Calculated properties

a collision-limit estimate on ωB97M-V//PBE0-D3(BJ) predicts that the gas-phase reaction Cu(hfac)(vtms) → Cu(vtms) + hfac (hfac: hexafluoroacetylacetonato, vtms: vinyltrimethylsilane) (remark: not checked against measurements) has a log₁₀ of the upper-bound high-pressure-limit rate coefficient in s⁻¹ at 200 °C of -33.2, a log₁₀ of the upper-bound high-pressure-limit rate coefficient in s⁻¹ at 300 °C of -23.6 and a log₁₀ of the upper-bound high-pressure-limit rate coefficient in s⁻¹ at 400 °C of -16.9. a collision-limit estimate on PBE0-D3(BJ) gives the gas-phase reaction AlMeCl2(C2H4) → AlMeCl2 + C2H4 (remark: not checked against measurements) a log₁₀ of the upper-bound high-pressure-limit rate coefficient in s⁻¹ at 200 °C of 11.8 and a log₁₀ of the upper-bound high-pressure-limit rate coefficient in s⁻¹ at 300 °C of 12.7. a collision-limit estimate on PBE0-D3(BJ) predicts that the gas-phase reaction InH2Me → InHMe + H (remark: not checked against measurements) has a log₁₀ of the upper-bound high-pressure-limit rate coefficient in s⁻¹ at 200 °C of -14.9, a log₁₀ of the upper-bound high-pressure-limit rate coefficient in s⁻¹ at 300 °C of -9.4 and a log₁₀ of the upper-bound high-pressure-limit rate coefficient in s⁻¹ at 400 °C of -5.5. a collision-limit estimate on r2SCAN-D4//PBE0-D3(BJ) predicts that the gas-phase reaction WO2(OEt)2 → WO2(OEt) + OEt (remark: not checked against measurements) has a log₁₀ of the upper-bound high-pressure-limit rate coefficient in s⁻¹ at 200 °C of -28.0, a log₁₀ of the upper-bound high-pressure-limit rate coefficient in s⁻¹ at 300 °C of -19.6 and a log₁₀ of the upper-bound high-pressure-limit rate coefficient in s⁻¹ at 400 °C of -13.7. a collision-limit estimate on r2SCAN-D4//PBE0-D3(BJ) gives the gas-phase reaction Ga(OAc) → Ga + OAc (remark: not checked against measurements) a log₁₀ of the upper-bound high-pressure-limit rate coefficient in s⁻¹ at 200 °C of -30.9, a log₁₀ of the upper-bound high-pressure-limit rate coefficient in s⁻¹ at 300 °C of -22.6 and a log₁₀ of the upper-bound high-pressure-limit rate coefficient in s⁻¹ at 400 °C of -16.8. a collision-limit estimate on r2SCAN-D4//PBE0-D3(BJ) predicts that the gas-phase reaction BiH2(NCO) → BiH2 + NCO (remark: not checked against measurements) has a log₁₀ of the upper-bound high-pressure-limit rate coefficient in s⁻¹ at 200 °C of -12.3, a log₁₀ of the upper-bound high-pressure-limit rate coefficient in s⁻¹ at 300 °C of -7.1 and a log₁₀ of the upper-bound high-pressure-limit rate coefficient in s⁻¹ at 400 °C of -3.4. a collision-limit estimate on ωB97M(2)//PBE0-D3(BJ) gives the gas-phase reaction [ZnH(NMe2)]2 → 2 ZnH(NMe2) (remark: not checked against measurements) a log₁₀ of the upper-bound high-pressure-limit rate coefficient in s⁻¹ at 200 °C of 3.2, a log₁₀ of the upper-bound high-pressure-limit rate coefficient in s⁻¹ at 300 °C of 5.8 and a log₁₀ of the upper-bound high-pressure-limit rate coefficient in s⁻¹ at 400 °C of 7.7. a collision-limit estimate on r2SCAN-D4//PBE0-D3(BJ) predicts that the gas-phase reaction Rh(EtCp)(CO)2 → Rh(CO)2 + EtCp (remark: not checked against measurements) has a log₁₀ of the upper-bound high-pressure-limit rate coefficient in s⁻¹ at 200 °C of -18.9, a log₁₀ of the upper-bound high-pressure-limit rate coefficient in s⁻¹ at 300 °C of -11.9 and a log₁₀ of the upper-bound high-pressure-limit rate coefficient in s⁻¹ at 400 °C of -7.1. a collision-limit estimate on PBE0-D3(BJ) gives the gas-phase reaction SnMe → Sn + Me (remark: not checked against measurements; spin-orbit coupling is treated only roughly) a log₁₀ of the upper-bound high-pressure-limit rate coefficient in s⁻¹ at 200 °C of -7.6, a log₁₀ of the upper-bound high-pressure-limit rate coefficient in s⁻¹ at 300 °C of -3.6 and a log₁₀ of the upper-bound high-pressure-limit rate coefficient in s⁻¹ at 400 °C of -0.8. a collision-limit estimate on ωB97M(2)//PBE0-D3(BJ) predicts that the gas-phase reaction NbCl4(NEtMe) → NbCl4 + NEtMe (remark: not checked against measurements) has a log₁₀ of the upper-bound high-pressure-limit rate coefficient in s⁻¹ at 200 °C of -8.6, a log₁₀ of the upper-bound high-pressure-limit rate coefficient in s⁻¹ at 300 °C of -3.7 and a log₁₀ of the upper-bound high-pressure-limit rate coefficient in s⁻¹ at 400 °C of -0.3. a collision-limit estimate on ωB97M(2)//PBE0-D3(BJ) predicts that the gas-phase reaction GeCl2(NH2Me) → GeCl2 + MeNH2 (remark: not checked against measurements) has a log₁₀ of the upper-bound high-pressure-limit rate coefficient in s⁻¹ at 200 °C of 6.4, a log₁₀ of the upper-bound high-pressure-limit rate coefficient in s⁻¹ at 300 °C of 8.4 and a log₁₀ of the upper-bound high-pressure-limit rate coefficient in s⁻¹ at 400 °C of 9.8. a collision-limit estimate on PBE0-D3(BJ) predicts that the gas-phase reaction Si(NMe2)3(OSiMe3) → Si(NMe2)3 + OSiMe3 (remark: not checked against measurements) has a log₁₀ of the upper-bound high-pressure-limit rate coefficient in s⁻¹ at 200 °C of -40.9, a log₁₀ of the upper-bound high-pressure-limit rate coefficient in s⁻¹ at 300 °C of -30.1 and a log₁₀ of the upper-bound high-pressure-limit rate coefficient in s⁻¹ at 400 °C of -22.5. a collision-limit estimate on CCSD(T)//PBE0-D3(BJ) predicts that the gas-phase reaction SbMe2F → SbMe2 + F (remark: not checked against measurements) has a log₁₀ of the upper-bound high-pressure-limit rate coefficient in s⁻¹ at 200 °C of -33.0, a log₁₀ of the upper-bound high-pressure-limit rate coefficient in s⁻¹ at 300 °C of -24.3 and a log₁₀ of the upper-bound high-pressure-limit rate coefficient in s⁻¹ at 400 °C of -18.2. a collision-limit estimate on r2SCAN-D4//PBE0-D3(BJ) gives the gas-phase reaction [Sc(vinyl)3]2 → 2 Sc(vinyl)3 (remark: not checked against measurements) a log₁₀ of the upper-bound high-pressure-limit rate coefficient in s⁻¹ at 200 °C of 1.9, a log₁₀ of the upper-bound high-pressure-limit rate coefficient in s⁻¹ at 300 °C of 5.0 and a log₁₀ of the upper-bound high-pressure-limit rate coefficient in s⁻¹ at 400 °C of 7.3. a collision-limit estimate on CCSD(T)//PBE0-D3(BJ) predicts that the gas-phase reaction Cu(acac)(vtms) → Cu(acac) + SiMe3(vinyl) (acac: acetylacetonato, vtms: vinyltrimethylsilane) (remark: not checked against measurements) has a log₁₀ of the upper-bound high-pressure-limit rate coefficient in s⁻¹ at 200 °C of -0.6, a log₁₀ of the upper-bound high-pressure-limit rate coefficient in s⁻¹ at 300 °C of 2.9 and a log₁₀ of the upper-bound high-pressure-limit rate coefficient in s⁻¹ at 400 °C of 5.4. a collision-limit estimate on PBE0-D3(BJ) predicts that the gas-phase reaction ReCp(CO)2(NMe3) → ReCp(CO)2 + NMe3 (remark: not checked against measurements) has a log₁₀ of the upper-bound high-pressure-limit rate coefficient in s⁻¹ at 200 °C of 0.6, a log₁₀ of the upper-bound high-pressure-limit rate coefficient in s⁻¹ at 300 °C of 3.9 and a log₁₀ of the upper-bound high-pressure-limit rate coefficient in s⁻¹ at 400 °C of 6.2. a collision-limit estimate on ωB97M-V//PBE0-D3(BJ) predicts that the gas-phase reaction IrCp(CO)(OH2) → IrCp(OH2) + CO (remark: not checked against measurements) has a log₁₀ of the upper-bound high-pressure-limit rate coefficient in s⁻¹ at 200 °C of -9.5, a log₁₀ of the upper-bound high-pressure-limit rate coefficient in s⁻¹ at 300 °C of -4.5 and a log₁₀ of the upper-bound high-pressure-limit rate coefficient in s⁻¹ at 400 °C of -1.1. a collision-limit estimate on CCSD(T)//PBE0-D3(BJ) gives the gas-phase reaction Ir(CO)4 → Ir(CO)3 + CO (remark: not checked against measurements) a log₁₀ of the upper-bound high-pressure-limit rate coefficient in s⁻¹ at 200 °C of 5.7, a log₁₀ of the upper-bound high-pressure-limit rate coefficient in s⁻¹ at 300 °C of 7.9 and a log₁₀ of the upper-bound high-pressure-limit rate coefficient in s⁻¹ at 400 °C of 9.5. a collision-limit estimate on PBE0-D3(BJ) gives the gas-phase reaction InCl2(NMe2) → InCl2 + NMe2 (remark: not checked against measurements) a log₁₀ of the upper-bound high-pressure-limit rate coefficient in s⁻¹ at 200 °C of -4.2, a log₁₀ of the upper-bound high-pressure-limit rate coefficient in s⁻¹ at 300 °C of 0.0 and a log₁₀ of the upper-bound high-pressure-limit rate coefficient in s⁻¹ at 400 °C of 2.9. a collision-limit estimate on ωB97M-V//PBE0-D3(BJ) gives the gas-phase reaction ZrCl2(OiPr)2 → ZrCl(OiPr)2 + Cl (remark: not checked against measurements) a log₁₀ of the upper-bound high-pressure-limit rate coefficient in s⁻¹ at 200 °C of -38.0, a log₁₀ of the upper-bound high-pressure-limit rate coefficient in s⁻¹ at 300 °C of -28.3 and a log₁₀ of the upper-bound high-pressure-limit rate coefficient in s⁻¹ at 400 °C of -21.6. a collision-limit estimate on r2SCAN-D4//PBE0-D3(BJ) gives the gas-phase reaction InMe2(NC4H8) → InMe2 + NC4H8 (NC4H8: pyrrolidino) (remark: not checked against measurements) a log₁₀ of the upper-bound high-pressure-limit rate coefficient in s⁻¹ at 200 °C of -6.0, a log₁₀ of the upper-bound high-pressure-limit rate coefficient in s⁻¹ at 300 °C of -1.5 and a log₁₀ of the upper-bound high-pressure-limit rate coefficient in s⁻¹ at 400 °C of 1.7. a collision-limit estimate on ωB97M-V//PBE0-D3(BJ) predicts that the gas-phase reaction Cu(hfac)(NH3) → Cu(hfac) + NH3 (hfac: hexafluoroacetylacetonato) (remark: not checked against measurements) has a log₁₀ of the upper-bound high-pressure-limit rate coefficient in s⁻¹ at 200 °C of 2.3, a log₁₀ of the upper-bound high-pressure-limit rate coefficient in s⁻¹ at 300 °C of 4.9 and a log₁₀ of the upper-bound high-pressure-limit rate coefficient in s⁻¹ at 400 °C of 6.7. a collision-limit estimate on ωB97M-V//PBE0-D3(BJ) gives the gas-phase reaction Ta(NtBu)(NEtMe)3 → Ta(NtBu)(NEtMe)2 + NEtMe (remark: not checked against measurements) a log₁₀ of the upper-bound high-pressure-limit rate coefficient in s⁻¹ at 200 °C of -20.9, a log₁₀ of the upper-bound high-pressure-limit rate coefficient in s⁻¹ at 300 °C of -13.6 and a log₁₀ of the upper-bound high-pressure-limit rate coefficient in s⁻¹ at 400 °C of -8.5. a collision-limit estimate on ωB97M(2)//PBE0-D3(BJ) gives the gas-phase reaction [ZnBr2]2 → 2 ZnBr2 (remark: not checked against measurements) a log₁₀ of the upper-bound high-pressure-limit rate coefficient in s⁻¹ at 200 °C of 7.5, a log₁₀ of the upper-bound high-pressure-limit rate coefficient in s⁻¹ at 300 °C of 9.1 and a log₁₀ of the upper-bound high-pressure-limit rate coefficient in s⁻¹ at 400 °C of 10.2.